According to r2SCAN+rVV10, the band of the antisymmetric deformation of CH3 bonded to Ge (2 modes per cell) at the reacting site after the step SiH3CH3(g) → SiH3* + CH3* (at neighbouring atoms of two dimers in one row (bare Ge and bare Ge)) on otherwise H-covered Si(001)-2×1 (2.4 nm² cell) (remark: not checked against measurements; this method's intensities are noisy on Si and Ge, and weak ones by twofold or more; the product may have lower forms) has a surface-normal component of the infrared intensity per cell of 2.0 km/mol.
According to r2SCAN molecular dynamics, a recoiling O atom in MgO [Fm$\bar{3}$m] (27.1 eV PKA bonded to 6 Mg, 184-atom supercell, 0 K, recoil along [-0.73 -0.14 -1], 37° from the direction to a bonded neighbor, impact parameter 0.6 Å relative to the O atom 2.9 Å ahead, single trajectory) has a ΔE$_{pot}$ at 2.49 fs (relative to the pristine crystal) of 1.38 eV, a ΔE$_{pot}$ at 3.74 fs (relative to the pristine crystal) of 3.28 eV, a ΔE$_{pot}$ at 5.66 fs (relative to the pristine crystal) of 7.59 eV, a ΔE$_{pot}$ at 8.45 fs (relative to the pristine crystal) of 11.95 eV, a ΔE$_{pot}$ at 12.72 fs (relative to the pristine crystal) of 12.45 eV and a ΔE$_{pot}$ at 19.03 fs (relative to the pristine crystal) of 13.86 eV.
According to LAK on r2SCAN geometries, an O atom (bonded to 3 In and 1 Ga; 3.97 Å from the defect) at an O vacancy (charge 0; the missing O was bonded to 3 In and 1 Zn; nearest metals Zn at 1.6 Å, In at 1.9 Å, In at 2.5 Å, In at 2.9 Å and In at 3.1 Å) in amorphous In-Ga-Zn oxide (In:Ga:Zn = 3:1:2) (remark: such values missed their lab check; a learned potential made the glass; it may ionize in a larger cell) has a ¹⁷O quadrupolar coupling constant C_Q of 2.36 MHz.
At the rev-vdW-DF2 level, the reaction Rh(Me-amd)(CO)2* + O* → Rh(Me-amd)(CO)* + CO2* on Rh(111) (Me-amd: N,N'-dimethylacetamidinate) (remark: the saddle is only one stage's, and another may be higher; DFT didn't follow the whole path) shows a breaking Rh-C bond distance at the TS of 3.16 angstrom, a C-O bond length in the transition state (forming bond) of 1.82 angstrom, an absolute value of the transition-state imaginary frequency, frozen slab of 457 cm-1, a net Bader charge on the adsorbate in the activated complex of -0.66 e and a ZPVE correction to the forward barrier height of -0.03 eV.
According to optB88-vdW//rev-vdW-DF2, Co(Me-amd) adsorbed on Co/Si-terminated CoSi(100) (Me-amd: N,N'-dimethylacetamidinate) (remark: the same calculation in rev-vdW-DF2 missed its lab check) has a formation energy referenced to solid Co and gas-phase CH$_4$, NH$_3$ and H$_2$ of 3.03 eV.
At the ωB97M-V//ωB97X-D3(BJ) level, gaseous Ti(vinyl)Cl2 (name: dichloro(vinyl)titanium) (remark: not checked against measurements) shows an adiabatic EA (anion rearranges during geometry optimization) of 1.62 eV.
According to DFT (r2SCAN), P replacing Al in wurtzite AlN (charge 0, atom: Al with 5 N at 1.94 to 2.06 Å, 4.8 Å from the defect) has a ground-state q$_{Bader}$(Al) of 2.42 e and a change in Al Bader charge relative to the perfect crystal of 0.02 e.
According to DFT (r2SCAN), the 12 O atoms (those within 4 Å of the defect) at an O vacancy (charge 0; the missing O was bonded to 3 In and 1 Ga; nearest metals In at 1.5 Å, In at 2.1 Å, In at 2.4 Å, Ga at 2.8 Å and In at 3.7 Å) in amorphous InGaZnO$_4$ quenched at 270 K/ps (remark: not checked against measurements; a learned potential made the glass) has an average O 1s XPS binding-energy shift (initial-state approximation, referenced to the same atoms without the defect) of -0.01 eV.
At the PBE0-D3(BJ)/SMD//B3LYP-D4 with no outer waters level, the ligand-exchange equilibrium [B(OH)$_4$]⁻ + H$_4$SiO$_4$ ⇌ [B(H$_3$SiO$_4$)(OH)$_3$]⁻ + H$_2$O in water (ligand, in any protonation state: silicate) (remark: not checked against measurements, and ωB97M-V/SMD's mean absolute error on binding constants is 8.1 log units) shows a logarithmic equilibrium constant log K at 25 °C of 2.1.
According to PBEsol on r2SCAN geometries, one impact of a neutral 25 eV Ar atom on amorphous SiO$_2$ (1.4 free OH nm⁻²) (incident along the normal, aimed at a point 0.1 Å from the highest Si atom, on a line that passes 1.28 Å from O at the top and 1.96 Å from H 0.1 Å above the top, slab at 0 K, at the moment of the greatest force on the projectile) (remark: not checked against measurements; one trajectory, not a mean; a learned potential made the glass) has a relative potential energy (reference: substrate at rest, projectile far from the surface) of 11.43 eV.
At the HISS level, an N dangling bond (backed by three Ga) near the interface of Si$_3$N$_4$ on the polar faces of GaN (1.0 Å inside GaN from interface 2, Si$_3$N$_4$/GaN on the (000$\bar{1}$) N face) (remark: one site in one model; a metastable level in HSE06; the defect moves or rebonds away from this site; a nearby site is lower; a lower state of another sort isn't counted; the same calculation in HSE06 failed its lab check on Si and SiC) shows an E(+1/0) − E$_V$, with E$_V$ of GaN of 2.07 eV and an E(0/-1) − E$_V$, with E$_V$ of GaN of 1.29 eV.
At the LAK on r2SCAN geometries level, a Ga atom (bonded to 5 O at 1.88 to 2.09 Å) (the lower in coupling of 2 such) in a-InGaO (In:Ga = 1:1) (quenched structure 1, no defects) (remark: such values missed their lab check; a learned potential made the glass) shows a quadrupole interaction constant C_Q of the ⁷¹Ga nucleus of -19.3 MHz.
According to optB88-vdW//rev-vdW-DF2, the transfer of one oxygen atom from adsorbed MoOBr$_4$ to the Mo/N-terminated β-Mo$_2$N(001) surface to leave adsorbed MoBr$_4$ (remark: this method puts whole depositions too far uphill) has a reaction energy relative to isolated adsorbed species, without coadsorbate interactions of -0.48 eV.
At the LAK ΔSCF on r2SCAN geometries level, the nearest metal to an H on metal at an O vacancy holding one H (charge +1) in amorphous In-Ga-Zn-O (In:Ga:Zn = 1:1:2) (remark: not checked against measurements; a learned potential made the glass; without the cell's charged background, about 0.2 eV higher per unit of positive charge; some sites include a lasting rearrangement of the glass) shows a Ga 2p core-level shift (CLS) averaged over 5 Ga sites and referenced to the mean Ga binding energy in the defect-free film of 0.30 eV, a Ga 2p XPS binding-energy shift from the element's average in the defect-free film (lowest of 5 sites occupied by Ga) of 0.03 eV, a Ga 2p core-level binding energy shift relative to the Ga average in the defect-free film (maximum over 5 sites where the atom is Ga) of 0.60 eV, a Zn 2p core-level shift (CLS) averaged over 9 Zn sites and referenced to the mean Zn binding energy in the defect-free film of 0.26 eV, a Zn 2p XPS binding-energy shift from the element's average in the defect-free film (lowest of 9 sites occupied by Zn) of -0.38 eV and a Zn 2p core-level binding energy shift relative to the Zn average in the defect-free film (maximum over 9 sites where the atom is Zn) of 0.52 eV.
At the ωB97M-V//ωB97X-D3(BJ) level, the gas-phase dissociative ionization e⁻ + AlCl3(PMe3) → AlCl3 + PMe3⁺ + 2 e⁻ (remark: not checked against measurements) shows an E$_{th}$ (thermochemical, 0 K) of 9.32 eV.
According to ωB97M-V//ωB97X-D3(BJ), the electron-induced dipolar dissociation of gaseous C$_2$H$_5$I into H⁻ and rearranged CH$_2$ICH$_2$⁺ (parent molecule: iodoethane) (remark: not checked against measurements) has an E$_{th}$ (thermochemical, 0 K) of 10.62 eV.